Computed values

Al grown pseudomorphically on Mo(100) (1 monolayer) was studied in r²SCAN+rVV10 (remark: the slab's magnetism may be an artefact), where its electronic work function (EWF) equals 3.50 eV, its shortest adlayer–Mo(substrate) interatomic distance, first adlayer equals 2.64 Å, its mean Bader charge per first-layer atom equals 0.75 e and its unsigned Hirshfeld spin moment per atom in the outermost layer equals 0.00 μ_B.
NH* on Cu(111) (0.9 nm² cell) was studied in rev-vdW-DF2 (remark: the surface itself rearranges; at best metastable in rev-vdW-DF2; may be far too high, as forms that rebuild the surface were set aside), where its work function Φ at 10.0 nm⁻² equals 3.72 eV, its average Bader charge per adsorbate at a coverage of 10.0 nm⁻² equals -0.75 e, its work function Φ at 11.1 nm⁻² equals 3.92 eV and its average Bader charge per adsorbate at a coverage of 11.1 nm⁻² equals -0.70 e.
A freestanding 0.61 nm (110) film of cubic AlNi (Pm-3m) (3 atomic layers, with 8.6 O atoms/nm² adsorbed in an ordered layer on the top face) was studied in RPBE on rescaled r²SCAN geometries (remark: this method missed its lab check on elements' work functions), where its WF (avg. of top and bottom faces) equals 5.07 eV.
aluminum (100) surface, bare before adsorption, with 6.3 × 10¹⁴ Cl atoms/cm² adsorbed (1.27 nm² cell) was studied in r²SCAN+rVV10 (remark: a rebuilt layer, which a real surface needn't reach; this method missed its lab check on level shifts), where its electronic work function equals 5.44 eV and its ΔΦ relative to the unmodified surface equals 1.02 eV.
Nb grown pseudomorphically on Al(100) (1 monolayer) was studied in r²SCAN+rVV10, where its electronic work function (EWF) equals 5.16 eV, its shortest adlayer–Al(substrate) interatomic distance, first adlayer equals 2.79 Å, its unsigned Hirshfeld spin moment per atom in the outermost layer equals 0.00 μ_B and its first moment of the top layer's d-projected DOS relative to EF equals 0.71 eV.
Within rev-vdW-DF2, one cesium atom on free-standing monolayer 1H-TaS2 with one tantalum vacancy (where it lands, in a periodic sheet of 47 atoms) is found to have a work function on the side with the atom of 4.27 eV.
A free-standing 4.99 nm thick (110) film of CoAl (Pm-3m) (25 atomic layers) was studied in RPBE on rescaled PBEsol geometries (remark: this method missed its lab check on elements' work functions), where its workfunction ϕ equals 4.72 eV.
Pb adatom on free-standing N-doped monovacancy graphene, with the 3 atoms around the C vacancy replaced by N (where it lands, in a periodic sheet of 71 atoms) was studied in r²SCAN+rVV10, where its work function on the side with the atom equals 3.18 eV.
Within RPBE on rescaled r²SCAN geometries, a free-standing 1.12 nm thick (10-10) film of MoP (P-6m2) (8 atomic layers, unlike faces with the top one P-terminated, with 9.7 N atoms/nm² adsorbed in an ordered layer on the top face) (remark: this method missed its lab check on elements' work functions) is found to have a WF (avg. of top and bottom faces) of 4.51 eV.
Within r²SCAN+rVV10, pseudomorphic Pt on Hf(0001) (3 monolayers) (remark: the slab's magnetism may be an artefact) is found to have an electronic work function (EWF) of 5.46 eV, a shortest adlayer–Hf(substrate) interatomic distance, first adlayer of 2.70 Å, an unsigned Hirshfeld spin moment per atom in the outermost layer of 0.00 μ_B and a first moment of the top layer's d-projected DOS relative to EF of -1.96 eV.
C adlayer on the mixed Si/Ti-terminated Ti5Si3(0001) surface (1.44 nm² cell) was studied in rev-vdW-DF2 (remark: the surface itself rearranges; a forced packing, past saturation), where its work function Φ at 16.0 nm⁻² equals 5.13 eV and its average Bader charge per adsorbate at a coverage of 16.0 nm⁻² equals -2.04 e.
pseudomorphic Co on Ir(110) (3 monolayers) was studied in r²SCAN+rVV10 (remark: two layers have merged into one denser, buckled layer), where its electronic work function (EWF) equals 4.79 eV, its shortest adlayer–Ir(substrate) interatomic distance, first adlayer equals 2.51 Å, its mean Bader charge per first-layer atom equals 0.27 e, its unsigned Hirshfeld spin moment per atom in the outermost layer equals 2.05 μ_B and its first moment of the top layer's d-projected DOS relative to EF equals -1.98 eV.
Within r²SCAN+rVV10, Re grown pseudomorphically on Hf(0001) (1 monolayer) (remark: the slab's magnetism may be an artefact) is found to have an electronic work function (EWF) of 4.44 eV, a shortest adlayer–Hf(substrate) interatomic distance, first adlayer of 2.60 Å, an unsigned Hirshfeld spin moment per atom in the outermost layer of 0.00 μ_B and a first moment of the top layer's d-projected DOS relative to EF of 0.07 eV.
Within PBEsol on rescaled r²SCAN geometries, a freestanding 0.7 nm (10-10) film of hexagonal Ru (P63/mmc) (6 atomic layers, both faces Ru-terminated and cut 0.78 Å above the next layer, with 8.7 F atoms/nm² adsorbed in an ordered layer on the top face) (remark: this method missed its lab check on elements' work functions) is found to have a WF (avg. of top and bottom faces) of 6.04 eV.
an adlayer of (CH3)3CN on Si-terminated hexagonal MoSi2(10-11) (1.07 nm² cell) was studied in rev-vdW-DF2, where its work function Φ at 3.7 nm⁻² equals 3.47 eV and its average Bader charge per adsorbate at a coverage of 3.7 nm⁻² equals -1.45 e.
A freestanding 1.1 nm (100) film of cubic Mo (Im-3m) (7 atomic layers, with 10.1 H atoms/nm² adsorbed in an ordered layer on the top face) was studied in PBEsol on rescaled r²SCAN geometries (remark: this method missed its lab check on elements' work functions), where its WF (avg. of top and bottom faces) equals 4.41 eV.
Within rev-vdW-DF2, CH* on Rh(211) (1.07 nm² cell) is found to have a work function Φ at 16.9 nm⁻² of 3.28 eV and an average Bader charge per adsorbate at a coverage of 16.9 nm⁻² of -0.25 e.
Fe grown pseudomorphically on Cu(111) (2 monolayers) was studied in r²SCAN+rVV10, where its electronic work function (EWF) equals 5.19 eV, its shortest adlayer–Cu(substrate) interatomic distance, first adlayer equals 2.56 Å, its mean Bader charge per first-layer atom equals 0.10 e, its unsigned Hirshfeld spin moment per atom in the outermost layer equals 2.82 μ_B and its first moment of the top layer's d-projected DOS relative to EF equals -1.10 eV.
Pt grown pseudomorphically on Au(110) (1 monolayer) was studied in r²SCAN+rVV10, where its electronic work function (EWF) equals 5.25 eV, its shortest adlayer–Au(substrate) interatomic distance, first adlayer equals 2.68 Å, its mean Bader charge per first-layer atom equals -0.08 e, its unsigned Hirshfeld spin moment per atom in the outermost layer equals 0.00 μ_B and its first moment of the top layer's d-projected DOS relative to EF equals -1.88 eV.
A freestanding 0.22 nm (0001) film of hexagonal Os (P63/mmc) (1 atomic layer) was studied in DFT-r2SCAN (remark: this method missed its lab check on elements' work functions; the relaxation wasn't fully converged; magnetic here, unlike the bulk, perhaps spuriously), where its workfunction ϕ equals 5.57 eV.
pseudomorphic Re on bare c-TaN(100) (2 monolayers) was studied in r²SCAN+rVV10 (remark: includes a change of the substrate itself; a form with a torn or sheared substrate is lower; a soft, vacancy-free slab, unlike the real crystal; the slab's layers can slide, which moves energies by 0.2 eV), where its electronic work function (EWF) equals 4.69 eV, its shortest adlayer–N(substrate) interatomic distance, first adlayer equals 2.15 Å, its mean Bader charge per first-layer atom equals -0.05 e, its unsigned Hirshfeld spin moment per atom in the outermost layer equals 0.00 μ_B and its first moment of the top layer's d-projected DOS relative to EF equals -0.90 eV.
Within rev-vdW-DF2, Ti-adatom-covered C49-TiSi2(021) (Si-terminated, axes a < c < b) (1.36 nm² cell) is found to have a work function Φ at 0.7 nm⁻² of 4.55 eV, an average Bader charge per adsorbate at a coverage of 0.7 nm⁻² of 0.95 e, a work function Φ at 3.7 nm⁻² of 3.71 eV, an average Bader charge per adsorbate at a coverage of 3.7 nm⁻² of 0.88 e, a work function Φ at 18.4 nm⁻² of 3.55 eV and an average Bader charge per adsorbate at a coverage of 18.4 nm⁻² of 0.34 e.
Within r²SCAN+rVV10, W grown pseudomorphically on Au(111) (3 monolayers) is found to have an electronic work function (EWF) of 4.77 eV, a shortest adlayer–Au(substrate) interatomic distance, first adlayer of 2.82 Å, a mean Bader charge per first-layer atom of 0.31 e, an unsigned Hirshfeld spin moment per atom in the outermost layer of 0.00 μ_B and a first moment of the top layer's d-projected DOS relative to EF of 0.09 eV.
Within RPBE//r²SCAN+rVV10, initially bare RuAl(110), after adsorbing 12.0 S per nm² (1.00 nm² cell) (remark: a rebuilt layer, which a real surface needn't reach; r2SCAN+rVV10 missed its lab check on level shifts; r2SCAN+rVV10's magnetism here may be an artefact) is found to have an electronic work function of 5.88 eV and a ΔΦ relative to the unmodified surface of 1.29 eV.
A full inhibitor layer of C6H6 (bound by C6H6 → C6H5* + ½ H2) on bare tungsten(110) (1.48 nm² cell, 2.7 molecules per nm²) was studied in r²SCAN+rVV10, where its vacuum level relative to the Fermi level, E_vac − EF equals 3.51 eV.
Within rev-vdW-DF2, CH2CHCH2 adlayer on the Co/Si-terminated CoSi2(110) surface (1.21 nm² cell) is found to have a work function Φ at 0.8 nm⁻² of 4.57 eV, an average Bader charge per adsorbate at a coverage of 0.8 nm⁻² of -0.85 e, a work function Φ at 1.6 nm⁻² of 4.35 eV, an average Bader charge per adsorbate at a coverage of 1.6 nm⁻² of -0.70 e, a work function Φ at 2.5 nm⁻² of 4.09 eV and an average Bader charge per adsorbate at a coverage of 2.5 nm⁻² of -0.71 e.
Within r²SCAN+rVV10, Cu grown pseudomorphically on Co(0001) (3 monolayers) is found to have an electronic work function (EWF) of 5.02 eV, a shortest adlayer–Co(substrate) interatomic distance, first adlayer of 2.54 Å, a mean Bader charge per first-layer atom of -0.03 e, an unsigned Hirshfeld spin moment per atom in the outermost layer of 0.01 μ_B and a first moment of the top layer's d-projected DOS relative to EF of -2.70 eV.
Within rev-vdW-DF2, CH3 adlayer on the Al/Ir-terminated IrAl(110) surface (1.02 nm² cell) (remark: the surface itself rearranges; at best metastable in rev-vdW-DF2; a forced packing, past saturation) is found to have a work function Φ at 13.7 nm⁻² of 4.34 eV and an average Bader charge per adsorbate at a coverage of 13.7 nm⁻² of -0.39 e.
Within rev-vdW-DF2, C2H4/IrSi(011), Si-terminated (axes b < a < c) (1.57 nm² cell) (remark: lies above a mixture of thinner and denser layers in rev-vdW-DF2) is found to have a work function Φ at 1.9 nm⁻² of 4.55 eV, an average Bader charge per adsorbate at a coverage of 1.9 nm⁻² of -0.73 e, a work function Φ at 2.5 nm⁻² of 4.46 eV, an average Bader charge per adsorbate at a coverage of 2.5 nm⁻² of -0.74 e, a work function Φ at 3.8 nm⁻² of 4.29 eV and an average Bader charge per adsorbate at a coverage of 3.8 nm⁻² of -0.73 e.
A full inhibitor layer of 3-hexyne (bound by hexyne → C6H9* + ½ H2) on bare cobalt(0001) (1.47 nm² cell, 3.4 molecules per nm²) was studied in r²SCAN+rVV10, where its vacuum level relative to the Fermi level, E_vac − EF equals 3.31 eV.
an adlayer of atomic Cl on N/Ti-terminated TiN(100) (1.07 nm² cell) was studied in rev-vdW-DF2, where its work function Φ at 0.9 nm⁻² equals 4.11 eV, its average Bader charge per adsorbate at a coverage of 0.9 nm⁻² equals -0.68 e, its work function Φ at 3.7 nm⁻² equals 5.66 eV, its average Bader charge per adsorbate at a coverage of 3.7 nm⁻² equals -0.57 e, its work function Φ at 5.6 nm⁻² equals 6.08 eV and its average Bader charge per adsorbate at a coverage of 5.6 nm⁻² equals -0.53 e.
free-standing graphene with a single C vacancy (in a periodic sheet of 71 atoms) was studied in r²SCAN+rVV10, where its work function equals 4.51 eV.